tetragonal CuAlSiSe4 in I-4, electrons / r2SCAN+SOC / largest ratio of power factor to scattering time at 300 K with a thermopower of at least 100 μV/K in magnitude: 9.7 ×10¹⁰ W/(m K² s)
tetragonal Li2SrNb2O7 in I4/mmm / DFT (r2SCAN) / energy above the convex hull: 11 meV/atom / cohesive energy E_c: 6.06 eV/atom / volumetric mass density: 4.70 g/cm^3
La3SnO in Pm-3m / PBEsol+SOC / superconducting critical temperature T_c at μ* = 0.10: 3.2 K / superconducting critical temperature T_c at μ* = 0.16: 1.5 K
perovskite CaNbO3 / DFT (r2SCAN) / cell volume per atom: 12.2 Å3/atom
monoclinic Tl2MoO4 (thallium(I) molybdate) in C2 / DFT (r2SCAN) (remark: signs depend on the cell's orientation) / r52 Pockels coefficient: 0.67 pm/V / r41 Pockels coefficient: 0.51 pm/V
monoclinic LiAlP2S6 in C2/c, T = 300 K / r2SCAN+rVV10 / phonon thermal conductivity in the a direction inside one 100 nm grain: 4.1 W m⁻¹ K⁻¹ / lattice thermal conductivity along the b axis within a single 100 nm grain: 4.3 W m⁻¹ K⁻¹ / intragranular κ_lat along the c axis (grain size 100 nm): 0.82 W m⁻¹ K⁻¹
hexagonal GdInO3 (gadolinium indate) in P6_3cm, T = 600 K / DFT (r2SCAN) / third- to second-order force ratio F_3/F_2 in percent at classical thermal displacements: 23 / percentage contribution of four-phonon processes to the scattering of heat-carrying phonons: 8 / percentage of κ_lat carried by phonon coherences: 11
monoclinic C4H4MnN8O2 in P2_1/c / r2SCAN+rVV10 / vibrational free energy at 50 K: 163 meV/atom / vibrational free energy at 100 K: 162 meV/atom / vibrational free energy at 200 K: 154 meV/atom / vibrational free energy at 298 K: 142 meV/atom / vibrational free energy at 600 K: 81 meV/atom / vibrational free energy at 1000 K: -42 meV/atom
PdTi2S4 in C2/m / DFT (r2SCAN) / bulk resistivity at room temperature: 83.0 μΩ·cm
InCl in Cmcm / HSE06+SOC / S_undoped(900 K) with DOS scattering: 65 μV K⁻¹
tetragonal Sr4BiAsO in I4mm, T = 600 K / r2SCAN+rVV10 / phonon thermal conductivity in the a direction inside one 100 nm grain: 0.90 W m⁻¹ K⁻¹ / lattice thermal conductivity along the b axis within a single 100 nm grain: 0.90 W m⁻¹ K⁻¹ / intragranular κ_lat along the c axis (grain size 100 nm): 0.64 W m⁻¹ K⁻¹
hexagonal Gd3WO6(BO3) in P6_3, T = 600 K / DFT (r2SCAN) / third- to second-order force ratio F_3/F_2 in percent at classical thermal displacements: 20 / percentage contribution of four-phonon processes to the scattering of heat-carrying phonons: 10 / percentage of κ_lat carried by phonon coherences: 36
K4MnMo4O15 in P-3 / r2SCAN+U (remark: without LO-TO splitting) / maximum zone-center phonon frequency (no LO-TO splitting): 949 cm⁻¹
Ba4ZrTi3O12 in I4mm, electrons / r2SCAN+SOC / Seebeck coefficient S at T = 900 K and doping concentration 1e+18 cm⁻³: -697 μV K⁻¹ / Seebeck coefficient S at T = 900 K and doping concentration 1e+19 cm⁻³: -500 μV K⁻¹ / Seebeck coefficient S at T = 900 K and doping concentration 1e+20 cm⁻³: -307 μV K⁻¹ / Seebeck coefficient S at T = 900 K and doping concentration 1e+21 cm⁻³: -148 μV K⁻¹
cubic ScNiAs in F-43m / DFT (r2SCAN) (remark: signs depend on the cell's orientation) / piezoelectric charge constant (d14): 5.0 pC/N
pseudowollastonite-type SrGeO3 in C2/c / DFT (r2SCAN) / average phonon frequency of the Sr atoms: 132 cm⁻¹ / average phonon frequency of the Ge atoms: 296 cm⁻¹ / average phonon frequency of the O atoms: 433 cm⁻¹